We ran r2SCAN+rVV10 on ScAgS₂ (scandium silver sulfide) (space group P3̄m1) and found that its hole effective mass (harmonic mean over directions) is 0.377 m₀.

When HfPtSe3Te (space group P3m1) is calculated with r2SCAN+D3(BJ), the lattice parameter a is 3.800 angstrom, the unit-cell edge length c is 11.97 angstrom, the density is 8.186 g/cm^3 and the average nearest-neighbor distance ⟨d_NN⟩ is 2.628 angstrom.

When Mg₃ZnGe₄O₁₂ (space group C2) is calculated with DFT (PBEsol), the enthalpy of formation is -2.05 eV atom⁻¹.

When TiVGe (titanium vanadium germanide) (space group Pmmn) is calculated with DFT (PBEsol), the lowest Γ-point phonon frequency excluding acoustic modes (imaginary reported as negative) is 123.0 cm^-1, the total EPC strength λ is 0.228 and the electronic mean free path at T = 300 K is 8.091 nm.